Calculations on titanium replacing zinc in cubic ordered ZnSe0.25S0.75 (P-43m) (ordered phase of the alloy) with r2SCAN with HSE06 band edges (remark: a further charge may be stable; this method missed its lab check) yield a highest stable charge of 2 e and a lowest stable charge of 0.00 e.

Calculations on B on Te's site in Mg3CdTe4 (P-43m) (an ordered alloy) with r2SCAN+rVV10 with HSE06 band edges (remark: a charge may not be stable; a further charge may be stable) yield a highest stable charge of 4 e.